Simulation summary

* Ir(111), with a quarter layer of O in fcc hollows (2×2), surface Ir atom (bonded to O and 9 Ir, and to Zn of the adsorbate; 1.2 Å below the adsorbate-free surface's top heavy atom; one of 3 alike) beside reacted ZnMe2 (split into CH3Zn (on Ir) and CH3 (on Ir)), coverage 0.98 per nm²: r2SCAN ΔSCF on r2SCAN+rVV10 geometries (remark: its lab check passed, but had no case like this; other products may be lower) Ir 4f7/2 core-level binding energy relative to EF (calibrated against one experimental peak) 60.64 eV, XPS chemical shift of Ir 4f7/2 from the substrate component -0.17 eV, initial-state part of BE(Ir 4f7/2) − BE(substrate Ir 4f7/2) -0.22 eV, final-state contribution to the Ir 4f7/2 core-level shift relative to the substrate peak 0.05 eV